compound; system; theory; remark; d_H-O (avg.), added H bound to 1 O [Å]
fluorinated α-Al2O3(0001), with 15.3 bridging F per nm², after adsorbing 5.8 HF per nm²; 1.37 nm² cell; r2SCAN+rVV10; a rebuilt layer, which a real surface needn't reach; 0.992